Calculated properties

bismuth oxyselenide(100) surface in No. 139, film thickness 7.9 Å / DFT-PBE / theoretical band gap 1.50 eV